Calculated properties

Bi6CaSr (Fm-3m, No. 225), H interstitial (H_i)
functional: r2SCAN+rVV10
Eb of one added H atom: -0.88 eV
volume change on inserting one H atom: 7.9 Å^3
total magnetic moment of the cell with one extra H atom relative to the pristine cell: 0.00 μ_B

CuW4Si7 (P4mm, No. 99), H interstitial (H_i)
functional: r2SCAN
Eb of one added H atom: -0.31 eV
volume change on inserting one H atom: 2.5 Å^3
total magnetic moment of the cell with one extra H atom relative to the pristine cell: 0.00 μ_B

GaZn5Ir9Si3 (P3m1, No. 156), H interstitial (H_i)
functional: r2SCAN
Eb of one added H atom: -1.12 eV
volume change on inserting one H atom: 5.0 Å^3
total magnetic moment of the cell with one extra H atom relative to the pristine cell: 0.00 μ_B

GaCo7Lu4 (P-3m1, No. 164), H interstitial (H_i)
functional: r2SCAN
Eb of one added H atom: 0.18 eV
volume change on inserting one H atom: 2.9 Å^3
total magnetic moment of the cell with one extra H atom relative to the pristine cell: -0.23 μ_B
drop in the cell's total magnetization with one H atom added: 0.23 μ_B

In3Mg20Nd6 (R-3m, No. 166), H interstitial (H_i)
functional: r2SCAN
remark: 4f moments left out
Eb of one added H atom: 0.93 eV
volume change on inserting one H atom: 1.3 Å^3
total magnetic moment of the cell with one extra H atom relative to the pristine cell: 0.91 μ_B

Ni7Pt5 (P2), interstitial H
functional: r2SCAN
Eb of one added H atom: -0.33 eV
volume change on inserting one H atom: 2.0 Å^3
total magnetic moment of the cell with one extra H atom relative to the pristine cell: -0.67 μ_B
drop in the cell's total magnetization with one H atom added: 0.67 μ_B

Hf2B2O7 (P-1, No. 2), H interstitial (H_i)
functional: r2SCAN
Eb of one added H atom: -2.13 eV
volume change on inserting one H atom: 3.5 Å^3
total magnetic moment of the cell with one extra H atom relative to the pristine cell: 1 μ_B

Zr11Y2C12 (P-3, No. 147), H interstitial (H_i)
functional: r2SCAN
Eb of one added H atom: 1.54 eV
volume change on inserting one H atom: -0.3 Å^3
total magnetic moment of the cell with one extra H atom relative to the pristine cell: -1 μ_B

Be3Cu2Ni (P-3m1, No. 164), H interstitial (H_i)
functional: r2SCAN
Eb of one added H atom: -0.76 eV
volume change on inserting one H atom: 3.6 Å^3
total magnetic moment of the cell with one extra H atom relative to the pristine cell: 0.00 μ_B

YTbB4 (P6/mmm, No. 191), H interstitial (H_i)
functional: r2SCAN+rVV10
remark: in a cell of 18 atoms
Eb of one added H atom: -0.01 eV
volume change on inserting one H atom: 1.7 Å^3

TaOsIrZn (F-43m), interstitial H
functional: r2SCAN
Eb of one added H atom: -1.28 eV
volume change on inserting one H atom: 4.0 Å^3
total magnetic moment of the cell with one extra H atom relative to the pristine cell: 0.00 μ_B

Cu3Si2 (R-3m, No. 166), H interstitial (H_i)
functional: r2SCAN
remark: in a cell of 20 atoms
Eb of one added H atom: -0.62 eV
volume change on inserting one H atom: 5.2 Å^3